Formula; Symmetry; System; Functional; Remark; Result
NiCo3Al4; P4/mmm; -; PET-OMat-S (machine-learned potential); -; "G_VRH 79.32 GPa; VRH-averaged elastic modulus E 205.9 GPa; single-crystal elastic constant C11 234.3 GPa; single-crystal elastic constant C12 125.8 GPa; single-crystal elastic constant C13 151.4 GPa; single-crystal elastic constant C33 200.2 GPa"
BeCl₂; Ibam; on the lattice of BeBr2; HSE06@PBE; -; calculated E_g (direct) 7.828 eV
FeCo₈; I4/mmm; +1% uniaxial strain along [110]; r2SCAN; -; "average DOS within approximately ±0.2 eV of the Fermi level 0.675 states/eV per atom; electron spin polarization in an energy window around E_F -62.43 %; maximum spin magnetic moment on a single atom 2.874 Bohr magnetons"
Ag₇Cu; I4/mmm; -; r2SCAN; -; calculated band gap 0.0 eV
CrOCl; -; sheet, +1% uniaxial strain in its plane, at right angles to a shortest lattice vector; PBEsol; -; EA 5.0 eV
RhCu₃Ag₂; Amm2; -; HISS; -; average DOS within approximately ±0.2 eV of the Fermi level 0.212 states/eV per atom
CuIn2AsSe2; I-4m2; -; MACE-MPA-0 (machine-learned potential); -; bulk modulus K 51 GPa
Hg₅PbS₃Se₃; P3m1; -; HSEsol; -; calculated band gap 0.4 eV
Cs₃O₄F; I4/mmm; -; v2-sregTM; -; calculated band gap 0.0 eV
HfZrPtSe₆; Cm; -; rVV10; -; lowest optical phonon frequency at Γ (imaginary shown as negative) 45.31 1/cm
ordered Mg₀.₅Hg₀.₅Te; Aem2; -; TASK; -; directional harmonic mean hole mass ⟨1/m_h*⟩⁻¹ 0.336 mₑ
CdMnS₂; Cm; -; r2SCAN; -; V/N 24 Å³/atom
InBi; P6̄m2; -1% uniaxial strain along [0001]; LDA; doubtful: the k-mesh, or the interpolation on it, may be too coarse; average DOS within approximately ±0.2 eV of the Fermi level 0.555 states/eV per atom
Mg₂Zn₂S₃Te; R3m; -; HLE16; -; directional harmonic mean hole mass ⟨1/m_h*⟩⁻¹ 0.554 mₑ
Ru₃Ni₃Ge₂Si₂; Cm; -0.5% biaxial strain in the (010) plane; PBEsol; -; "average DOS within approximately ±0.2 eV of the Fermi level 0.685 states/eV per atom; energy difference ΔE with respect to the unstrained lattice 0.471 meV atom⁻¹; mean in-plane normal stress in the tension-positive convention -1.149 GPa"
TiFe₅; F4̄3m; -; r2SCAN; doubtful; V/N 13 Å³/atom